Calculated properties

Calculations on non-polar orthorhombic (Pbcn) Hf0.5Zr0.5O2 with Se on 3.12% of the anion sites (σ = 0, single SQS configuration, Hf16Zr16O62Se2) with r2SCAN+rVV10 yield a CN_eff(Hf) of 5.6, a mean bond length around Hf of 2.084 Å, a CN_eff(Zr) of 5.6, a mean bond length around Zr of 2.102 Å, a CN_eff(O) of 2.9 and a mean bond length around O of 2.093 Å.

Calculations on o-Hf0.5Zr0.5O2 (Pbcn) (in-plane lattice fixed to the polar phase's (011) plane at +2% biaxial strain, most stable orientation of this phase, one Hf16Zr16O64 special quasirandom structure) with r2SCAN+rVV10 yield a CN_eff(Hf) of 5.9, a mean bond length around Hf of 2.079 Å, a CN_eff(Zr) of 5.8, a mean bond length around Zr of 2.094 Å, a CN_eff(O) of 2.9 and a mean bond length around O of 2.087 Å.